[r2SCAN+rVV10] low-quartz SiO2 (0001) surface capped with F at 9.7 atoms per nm², etch step (*O)2SiF2 + CH3F(g) → (*O)SiF3 + *OCH3 (CH3F breaking the Si-O back bond), simulation cell of 1.44 nm² (remark: charges from the smooth valence density): Bader charge on the reacting O in the TS = -1.50 e, Bader charge on the reacting Si in the TS = 3.29 e, Bader charge on the reacting C in the TS = 0.00 e, Bader charge on the reacting F in the TS = -0.77 e
[rev-vdW-DF2//r2SCAN+rVV10] bare TiN(100), reaction Mo(NMe2)4 → C8H23MoN4* + H* (by C-H scission, on the surface's metal atoms; Mo(NMe2)4 = tetrakis(dimethylamido)molybdenum), 1.16 nm² cell (remark: not checked against measurements; other bonds change too): adsorbed-product state energy with respect to the isolated reactants = -3.09 eV